K4Mn3F12 [I4_1/amd] by r2SCAN+U shifted to the HSE06 gap => n∞ 1.52, electronic part of the relative permittivity (εel) 2.31, index of refraction at 589 nm 1.56, birefringence in the long-wavelength limit 0.116, 589 nm birefringence 0.190, Abbe coefficient 12
Rb2LiRuCl6 [P-3m1] by r2SCAN+rVV10 shifted to the HSE06 gap => n∞ 1.83, electronic part of the relative permittivity (εel) 3.35, index of refraction at 589 nm 1.94, birefringence in the long-wavelength limit 0.030, 589 nm birefringence 0.164, optical absorption edge at 1 μm⁻¹ (direct transitions only) 2.18 eV
KSrVO4 [P212121] by r2SCAN shifted to the HSE06 gap => n∞ 1.84, electronic part of the relative permittivity (εel) 3.40, index of refraction at 589 nm 1.88, birefringence in the long-wavelength limit 0.004, 589 nm birefringence 0.006, Abbe coefficient 33
Ca2GaSbSe5 [Cmc2_1] by r2SCAN+rVV10 shifted to the HSE06 gap => n∞ 2.99, electronic part of the relative permittivity (εel) 8.93, index of refraction at 589 nm 3.55, birefringence in the long-wavelength limit 0.120, 589 nm birefringence 0.239, optical absorption edge at 1 μm⁻¹ (direct transitions only) 2.07 eV
FeTi4(PO4)6 [P-1] by r2SCAN+U shifted to the HSE06 gap => n∞ 1.87, electronic part of the relative permittivity (εel) 3.49, index of refraction at 589 nm 1.93, birefringence in the long-wavelength limit 0.009, 589 nm birefringence 0.011, Abbe coefficient 17
Cs2AgAmCl6 [Fm-3m] by r2SCAN+rVV10 shifted to the HSE06 gap => n∞ 1.77, electronic part of the relative permittivity (εel) 3.13, index of refraction at 589 nm 1.83, optical absorption edge at 1 μm⁻¹ (direct transitions only) 2.51 eV, calculated optical absorption onset relative to Eg 0.06 eV, optical absorption edge at 10 μm⁻¹ (direct transitions only) 3.42 eV
Lu2CBr2 [R-3m] by r2SCAN+rVV10 shifted to the HSE06 gap => n∞ 2.61, electronic part of the relative permittivity (εel) 6.83, index of refraction at 589 nm 2.82, birefringence in the long-wavelength limit 0.283, 589 nm birefringence 0.259, optical absorption edge at 1 μm⁻¹ (direct transitions only) 1.82 eV
aluminum niobate [I4_1md] by r2SCAN shifted to the HSE06 gap => n∞ 2.15, electronic part of the relative permittivity (εel) 4.61, index of refraction at 589 nm 2.21, birefringence in the long-wavelength limit 0.081, 589 nm birefringence 0.080, Abbe coefficient 25
KCeBr4 [C2/m] by r2SCAN+rVV10 shifted to the HSE06 gap => n∞ 1.65, electronic part of the relative permittivity (εel) 2.74, index of refraction at 589 nm 1.67, birefringence in the long-wavelength limit 0.057, 589 nm birefringence 0.061, Abbe coefficient 51
Cs3AlF6 [R-3] by r2SCAN shifted to the HSE06 gap => n∞ 1.49, electronic part of the relative permittivity (εel) 2.22, index of refraction at 589 nm 1.50, birefringence in the long-wavelength limit 0.000, 589 nm birefringence 0.000, Abbe coefficient 91
C6H4N2S3 [Cc] by r2SCAN+rVV10 shifted to the HSE06 gap => n∞ 1.94, electronic part of the relative permittivity (εel) 3.77, index of refraction at 589 nm 2.00, birefringence in the long-wavelength limit 0.259, 589 nm birefringence 0.276, Abbe coefficient 21
LiBaErS3 [Cmcm] by r2SCAN shifted to the HSE06 gap => n∞ 2.25, electronic part of the relative permittivity (εel) 5.06, index of refraction at 589 nm 2.35, birefringence in the long-wavelength limit 0.052, 589 nm birefringence 0.066, Abbe coefficient 16